First-principles data

HSE06 on r²SCAN geometries predicts that an O atom (neighbours Ga at 1.89 Å (which has 4 O), Zn at 1.89 Å (2 O), Zn at 1.97 Å (4 O); 3.33 Å from the defect) at an O vacancy (charge +1; the missing O was bonded to 2 In and 1 Zn; nearest metals Zn at 1.9 Å, In at 2.3 Å, In at 2.5 Å, Ga at 3.1 Å and Ga at 3.8 Å) in low-density non-crystalline InGaZnO₄ (mass density 5.24 g/cm³) (remark: a learned potential made the glass; this form is never the stable one in HSE06) has a s-channel spin population in the atom's projector augmented-wave sphere of 0.006 electrons and a l = 1 projected spin population in the atom's PAW augmentation sphere of 0.038 electrons.